Calculated properties

Boltzmann equation in PET-MAD, on a structure that the potential relaxed and DFT didn't gives NaTlAl2O4 [Pbca] (temperature: 300) an average lattice thermal conductivity at 300 K from the Boltzmann transport equation with a machine-learned potential of 1.90 W/(m K), a largest eigenvalue of the κl tensor at 300 K (MLIP + BTE) of 2.00 W/(m K), a smallest principal value of the MLIP-based BTE lattice thermal conductivity tensor at 300 K of 1.76 W/(m K), a ratio of maximum to minimum directional lattice thermal conductivity at 300 K from the Boltzmann transport equation with a machine learning interatomic potential of 1.13, a mean lattice contribution to the thermal conductivity at 300 K with all elements monoisotopic (Boltzmann equation, machine-learnt potential) of 1.90 W/(m K) and a mean relative phonon linewidth at 300 K (BTE, machine-learning potential) of 3.69 %.